We ran binary-encounter-Bethe (BEB) theory on Hartree-Fock orbitals with an ωB97M-V threshold on gaseous CH2ClCH2Cl (name: 1,2-dichloroethane) (remark: not checked against measurements) and found that its total electron-impact ionization cross section at 12 eV is 0.0867 Å², its total electron-impact ionization cross section at 15 eV is 1.21 Å², its total electron-impact ionization cross section at 20 eV is 3.66 Å², its total electron-impact ionization cross section at 30 eV is 7.32 Å², its total electron-impact ionization cross section at 50 eV is 10.4 Å² and its total electron-impact ionization cross section at 70 eV is 11.1 Å². When substitutional Ni at a lattice site 1.9 Å below the ferromagnetic Co(0001) surface is calculated with r²SCAN+rVV10 on rescaled rev-vdW-DF2 geometries (remark: the same calculation in rev-vdW-DF2 missed its lab check on pure metals), the substitution energy (Ni taken from ferromagnetic solid Ni, Co returned to ferromagnetic solid Co) is 0.01 eV and the segregation energy (from the like site 4.0 Å deep, negative if this site is favored) is 0.04 eV. When the appearance of O⁺ from gaseous SiO(OH)$_2$ under electron impact (co-products: Si(OH)$_2$ + 2 e⁻) is calculated with PBE0-D3(BJ)//ωB97X-D3(BJ) (remark: not checked against measurements), the thermochemical threshold energy at 0 K is 19.44 eV. We ran optB88-vdW//rev-vdW-DF2 on the reaction CH3CHC(C)O* + O* → CH2CHC(C)O* + OH* on Mo(321) (remark: the same calculation in rev-vdW-DF2 missed its lab check) and found that its activation barrier from the separately adsorbed reactants is 1.39 eV. When chlorine incorporated in place of oxygen in an amorphous In-Ga-O network (In-to-Ga ratio of 3 to 1) (at an O site originally bonded to Ga at 1.97 Å, In at 2.12 Å, In at 2.19 Å, In at 2.32 Å, Fermi level at the conduction band minimum, against ½Cl2 and ½O2) is calculated with DD-PBE0 (remark: a learned potential made the glass; not checked against measurements; one site in one model), the formation energy (charge +1) is 2.14 eV. We ran ωB97X-D3(BJ) on gaseous WH6 (name: tungsten hexahydride) and found that its zero-point energy is 1.254 eV, its lowest harmonic wavenumber is 685 cm-1 and its highest harmonic wavenumber is 2163 cm-1. We ran r²SCAN on r²SCAN+rVV10 geometries on a C atom (in C8H20N2Si; bonded to N and 3 C; C-N 1.48 Å, C-C 1.53 Å) of reacted SiH2(NHtBu)2 (split into C8H21N2Si (on Ru) and H (on Ru)) on bare Ru(0001) surface (coverage 0.63 per nm²) (remark: other products may be lower) and found that its Bader charge of C (ground state) is 0.43 e. We ran rev-vdW-DF2//r²SCAN+rVV10 on the reaction 1/2 O2(g) → O(surface) on clean TiN(100) surface after uptake of 5.6 O atoms/nm² (0.71 nm² cell) (remark: not checked against measurements; a rebuilt layer, which a real surface needn't reach) and found that its mean reaction energy (from zero up to this coverage) is -3.13 eV and its mean reaction energy (from 2.8 per nm² up to this coverage) is -3.37 eV. When Hf$_{0.5}$Zr$_{0.5}$O$_2$ in the polar orthorhombic Pca2_1 structure doped with Si at 6.25% of cation sites and containing uncompensated O vacancies at 1.56% of O sites (stress-free, one quasi-random Hf15Zr15Si2O63 cell, single domain, axis 1 the long one and 3 along the polarization as counted from fluorite) is calculated with GGA-PBEsol (remark: not checked against measurements; uncertain, as one strain is very soft), the piezoelectric constant d33 is -3.2 pm/V, the piezoelectric constant d31 is -4.8 pm/V, the piezoelectric constant d32 is -1.8 pm/V, the piezoelectric constant d15 is -9.8 pm/V and the piezoelectric constant d24 is 10.5 pm/V. When an O atom (bonded to 1 In, 1 Ga and 2 Zn; 3.99 Å from the defect) at interstitial H (charge -1; as a hydroxyl; nearest metals Ga at 2.4 Å, Zn at 2.5 Å, Ga at 3.1 Å, Ga at 3.6 Å and Zn at 3.6 Å) in low-density a-InGaZnO$_4$ (ρ = 5.24 g/cm³) is calculated with LAK on r²SCAN geometries (remark: such values missed their lab check; a learned potential made the glass; it may ionize in a larger cell; metals trap two of the electrons, and in HSE06 such forms are almost never as stable as charge +1; includes a lasting rearrangement of the glass), the quadrupole coupling C_Q of ¹⁷O is -1.83 MHz. When Ge (Fd-3m) with As on 1.56% of the Ge sites (6.8×10²⁰ cm⁻³) (periodic array of neutral dopants, at the undoped r2SCAN lattice, no spin-orbit coupling, conduction band edge taken at L) is calculated with LAK on r²SCAN geometries (remark: the same calculation in HSE06 missed its lab check; the sampled k-points may miss some valleys), the rise of the absorption edge (undoped host with as many electrons in jellium) is 0.363 eV, the optical effective mass (undoped host with as many electrons in jellium) is 0.180 m_e and the unscreened plasma energy (undoped host with as many electrons in jellium) is 2.29 eV. We ran r²SCAN on the oxygen self-interstitial (O$_{i}$) in sapphire (aluminum(III) oxide) (charge 0, C2 symmetry, local vibrational mode: the only one, mainly a stretch of O-O) (remark: its lab check passed, but had no case like this) and found that its isotope shift of the harmonic wavenumber (¹⁸O in place of ¹⁶O at the defect's O) is -27.3 cm-1 and its isotope shift of the harmonic wavenumber (¹⁸O in place of ¹⁶O at an O 1.46 Å from the defect's O) is -27.4 cm-1. When P-doped Janus 2H-WSSe monolayer, P on the Se sublattice, free-standing is calculated with dielectric-dependent range-separated hybrid r²SCAN (remark: a charge is only barely stable), the most stable charge with Fermi level in mid gap is -1 e, the highest stable charge is 1 e and the lowest stable charge is -1 e. When the reaction CH3* → CH2* + H* on Al/Ir-terminated IrAl(110) is calculated with RPBE//rev-vdW-DF2 (remark: not checked against measurements), the reaction energy (each species adsorbed separately) is 0.08 eV. We ran PBE0-D3(BJ)//ωB97X-D3(BJ) on the gas-phase dissociative ionization e⁻ + MoO2Cl(OMe) → MoOCl(OMe) + O⁺ + 2 e⁻ (remark: not checked against measurements) and found that its thermochemical threshold energy at 0 K is 19.95 eV. When a Zn atom (bonded to 4 O; 3.07 Å from the defect) at interstitial H (charge -1; as H on metal; nearest metals In at 1.9 Å, In at 2.0 Å, Zn at 3.1 Å, Zn at 3.3 Å and Zn at 3.5 Å) in amorphous In-Ga-Zn oxide (In:Ga:Zn = 2:1:2) is calculated with r²SCAN (remark: not checked against measurements; a learned potential made the glass; usually not the lowest form at this charge; includes a lasting rearrangement of the glass; without the cell's charged background, about 0.2 eV higher per unit of positive charge; with the core hole its sign may differ), the initial-state Zn 1s binding-energy shift (relative to its element's mean in the defect-free film) is -0.15 eV and the initial-state Zn 1s binding-energy shift (relative to the same atom without the defect) is 0.30 eV.